Calculated properties

| Crystal | Space group | Case | Theory | Remark | Result | observed |
|---|---|---|---|---|---|---|
| Zr₂NbC₃ | No. 139 | - | r2SCAN | - | crystal density 6.945 g cm⁻³; ⟨dNN⟩ 2.270 angstrom; a-axis lattice constant 3.278 angstrom; lattice parameter c 13.86 angstrom; mean distance between the niobium site and the 6 closest atoms 2.295 angstrom | - |
| Sr₂Zn₃CdO₆ | No. 5 | in the Ba₂Zn₃CdO₆ lattice | HSE06 | without LO-TO splitting | highest Γ-point phonon frequency 588 1/cm | - |
| Cd₃ZnTe₄ | No. 156 | - | HSE06 | - | calculated min. direct gap 1.564 eV | - |
| SrMoF6 | P312 | -0.8% biaxial strain in the (11-20) plane | HSE06 | - | ε⊥ (normal to the (112̄0) plane) 1.297 % | - |
| β-BeO | - | - | PBEsol | - | E_f -2.81 eV per atom | BeO (P63mc): formation enthalpy = -3.16 eV/atom (298 K) |
| chalcostibite CuSbS₂ | - | uniaxially strained by +2.4% along [100] | r2SCAN+D3(BJ) | - | calculated band gap 0.91 eV | unstrained CuSbS2 (Pnma): band gap = 1.5 eV |
| BaZnSi | No. 187 | - | r2SCAN | - | crystal density 4.778 g cm⁻³; ⟨dNN⟩ 2.840 angstrom; a-axis lattice constant 4.337 angstrom; lattice parameter c 4.924 angstrom; mean distance between the zinc site and the 3 closest atoms 2.504 angstrom | - |
| Ta₂NbSn₂ | No. 127 | - | PBEsol | - | frequency of the lowest Γ-point optical mode (negative values denote imaginary frequencies) 34.06 1/cm | - |